Calculated properties

Mo replacing one Si atom at a depth of 3.5 Å in Ni-terminated δ-Ni$_{2}$Si(100), crystal axes b, a, c in order of increasing length; r²SCAN+rVV10 on rescaled rev-vdW-DF2 geometries (remark: the same calculation in rev-vdW-DF2 missed its lab check on pure metals; the clean slab may be magnetic; metastable, as a structure with a displaced host atom lies lower); substitutional energy of Mo at the Si site (μ_Mo and μ_Si from the pure solids) 2.93 eV
Au on Ta's site in amorphous Ru50Ta50, mean over sites; RPBE on r²SCAN geometries (remark: not checked against measurements; a learned potential made the glass; only 2 sites gave a value); E$_{sub}$ (vs. bulk Au and bulk Ta) 0.70 eV
Cl in place of one Rh atom 2.2 Å below the Rh(111) surface; rev-vdW-DF2 (remark: this method missed its lab check on pure metals); reaction energy for substituting Cl for Rh, consuming HCl(g) and yielding ½ H$_{2}$(g) and Rh(s) 3.37 eV; seg. energy (ref. like site at depth 4.3 Å, negative favors this site) -0.08 eV
Ti-site Si in amorphous Ti$_{35}$Al$_{15}$N$_{50}$, average over sites; PBEsol on r²SCAN geometries (remark: not checked against measurements; a learned potential made the glass); E$_{sub}$ (vs. bulk Si and bulk Ti) 2.25 eV